Calculated properties

According to PBE0-D3(BJ)/SMD//B3LYP-D4, acid hydrolysis of the Ge–O bond in GeF3-OSiH3 (a cluster model of SiGe oxide) with aqueous H3O⁺ (extra explicit waters: 3, etchant: 1 M, mechanism: associative) (remark: this method missed its lab check) has a Gibbs energy barrier at 25 °C (largest rise from the reactants or any minimum reached first) of 48.7 kJ/mol and a log10 of the Eyring rate per bond in s⁻¹ (25 °C, 1 mol/L of etchant) of 4.3.

According to DD-PBE0 on HSE06 geometries, the strontium–hydrogen complex (Sr_Hf–H_i) in ordered Hf0.5Zr0.5O2 in No. 7 (polar orthorhombic phase, Hf and Zr in alternate (001) planes, charge 0, spin 1/2, about C1 symmetry, nucleus: Sr with 8 O at 2.30 to 3.03 Å and 1 H at 2.81 Å, part of the defect, 2.32 Å from the atom with the most spin) (remark: this charge is never the stable one) has a quadrupole coupling eQVzz/h of ⁸⁷Sr of -48.2 MHz and a net spin on the atom (in its Voronoi cell) of 0.022 electrons.

At the r2SCAN level, an O atom (bonded to 2 In and 1 Ga; to 1 In and 2 Ga without the defect; 2.75 Å from the defect) at an O vacancy holding one H (charge -1; as H on metal; the missing O was bonded to 2 In and 2 Ga; nearest metals Ga at 1.8 Å, In at 2.3 Å, In at 2.6 Å, Ga at 3.4 Å and Ga at 3.5 Å) in amorphous In-Ga oxide (In:Ga = 3:1) (remark: such values missed their lab check; a learned potential made the glass; the structure isn't a minimum in HSE06; it may ionize in a larger cell; metals trap two of the electrons, and in HSE06 such forms are almost never as stable as charge +1; includes a lasting rearrangement of the glass) shows a quadrupole coupling C_Q of ¹⁷O of 5.64 MHz and a field-gradient asymmetry η of 0.86.

At the optB88-vdW//rev-vdW-DF2 level, the Al(CH3)2 adsorbate on the Al termination of θ-CuAl2(001) with an existing iodine adlayer of 6.8 atoms nm⁻² (supercell area of 1.46 nm²) (remark: the same calculation in rev-vdW-DF2 missed its lab check on clean surfaces) shows a formation energy (against Al(s), CH4(g) and H2(g)) of 0.22 eV.

At the DD-r2SCAN level, F on O's site in cubic Y2O3 in Ia-3 (net spin 0 μB at charge +1 and 1 μB at charge 0) shows a transition level above valence band (+1/0) of 5.81 eV and a transition level below conduction band (+1/0) of 1.00 eV.

According to harmonic transition-state theory on rev-vdW-DF2, the reaction MoH2(cyclo[CCHCHCHCH])(Cp)* → MoH2(Cp)* + cyclo[CCHCHCHCH]* on Si-terminated Mo5Si3(110) (remark: this method missed its lab check on barriers) has a log10 of the forward rate constant in s⁻¹ (200 °C) of 7.9, a log10 of the forward rate constant in s⁻¹ (300 °C) of 8.8, a log10 of the forward rate constant in s⁻¹ (400 °C) of 9.4 and a log10 of the backward rate constant in s⁻¹ (300 °C, per site at unit coverages) of 0.5.

According to LAK on r2SCAN geometries, an O atom (bonded to 2 In and 2 Zn; 3.32 Å from the defect) at an O vacancy with one H 2.4 Å away (charge -1; as H on metal; the missing O was bonded to 2 In, 1 Ga and 1 Zn; the metals nearest to the vacant site are In at 1.5 Å, In at 1.8 Å, Zn at 2.6 Å, Ga at 2.9 Å and Zn at 3.7 Å) in amorphous phase of In-Ga-Zn-O with 5:1:3 cation stoichiometry (remark: such values missed their lab check; a learned potential made the glass; it may ionize in a larger cell; metals trap two of the electrons, and in HSE06 such forms are almost never as stable as charge +1) has a quadrupole coupling C_Q of ¹⁷O of -2.13 MHz.

According to r2SCAN, tungsten hopping between interstitial positions in Ta5N6 in No. 193 has a Bader charge of W (at the transition state) of 1.46 e, a magnetic moment of W (at the transition state) of 0.01 μB, a relaxation volume (at the transition state) of 14.9 Å³, a shortest W-N distance (at the transition state) of 2.19 Å and a shortest W-Ta distance (at the transition state) of 2.73 Å.

According to rev-vdW-DF2, the surface reaction MoP(PF3)4(ads) → MoP(PF3)3(ads) + PF3(ads) on Mo/N-terminated β-Mo2N(001) (remark: this method missed its lab check; a pose with a barely broken bond is lower; the barrier may be too low, as DFT didn't follow the whole path; an earlier saddle may be higher) has an activation barrier from the adsorbed reactant of 0.13 eV.

According to ωB97M-V//r2SCAN+rVV10, NH2 at the mono-H-terminated Ge(110) surface, one H per topmost Ge (intact molecule, surface coverage 0.74 nm^-2) (remark: not checked against measurements; at best metastable, as a reacted form is lower in r2SCAN+rVV10; a bond of the surface opens) has an adsorption energy (negative if bound) of -1.01 eV.

At the r2SCAN-D4/SMD//B3LYP-D4 level, acid hydrolysis of the Al–O bond in the Al2O3 cluster model AlF2(H2O)-OAl(OH)2(H2O) by aqueous H3O⁺ (hydrolysis reaction, 3 additional explicit waters, etchant concentration 1 mol/L) (remark: this method missed its lab check; the metal has fewer neighbors than in many solids, so may react far more easily than its film; the metal may hold too few waters; ωB97M-V's barriers on metals are below measured ones; forms with a further bridge, which can be much lower, were left out) shows a Gibbs energy barrier at 25 °C (largest rise from the reactants or any minimum reached first) of 39.7 kJ/mol and a log10 of the Eyring rate per bond in s⁻¹ (25 °C, 1 mol/L of etchant) of 5.8.

At the r2SCAN ΔSCF level, a Ga atom (neighbours O at 1.80, 1.82, 1.86 and 1.89 Å; nearest metal Zn at 2.90 Å; 3.65 Å from the defect) at interstitial H (charge +1; as a hydroxyl; nearest metals Ga at 2.6 Å, In at 2.7 Å, In at 2.7 Å, Ga at 3.0 Å and Zn at 3.4 Å) in glassy InGaZnO4 (remark: not checked against measurements; a learned potential made the glass; includes a lasting rearrangement of the glass; without the cell's charged background, about 0.2 eV higher per unit of positive charge) shows a core-level Ga 2p binding-energy shift (relative to its element's mean in the defect-free film) of -0.08 eV.

According to r2SCAN with HSE06 band edges + a hydrogenic model with r2SCAN's band mass, interstitial lithium (Li_i) in InN (at Δμ(Li) = -0.84 eV vs. the element) (remark: an unsure finite-size correction; a lower state may be missing; not checked against measurements) has a formation energy with Fermi level at valence band top (charge 0) of -0.16 eV.

At the ωB97M-V/C-PCM//B3LYP-D4 level, H3PO4-mediated Ti–O bond scission in the TiO2 model cluster Ti(OH)3-OTi(OH)3 in water (1 explicit waters added, 1 mol/L etchant, incoming group attaches to the metal first) (remark: this method missed its lab check; includes the metal's uptake of water; the metal may hold too few waters; forms with a further bridge, which can be much lower, were left out) shows a Gibbs energy of the third intermediate relative to the separated reactants (with the bond whole and a new group other than water on the metal, 25 °C) of -16.8 kJ/mol and a Gibbs energy of the product complex relative to the separated reactants (25 °C) of 10.1 kJ/mol.

According to r2SCAN on r2SCAN+rVV10 geometries, a surface O atom (bonded to 2 H and Zr; donating an H bond to O; 0.5 Å above the adsorbate-free surface's top heavy atom) beside reacted 2,2,6,6-tetramethyl-3,5-heptanedione (enol) (split into C11H19O2 (on Zr) and H (on O)) on hydroxylated monoclinic ZrO2(-111) surface (4.5 bridging OH/nm²) (0.56 nm⁻² coverage) (remark: other products may be lower) has a Bader charge of O (ground state) of -1.34 e and a Bader charge of O (with the core hole, counting its charge) of -0.84 e.

At the ωB97M-V//ωB97X-D3(BJ) level, the gas-phase dissociative ionization e⁻ + Ta(NMe2)2 → Ta(NMe2) + NMe2⁺ (rearranged) + 2 e⁻ (remark: not checked against measurements) shows a thermochemical threshold energy at 0 K of 9.63 eV.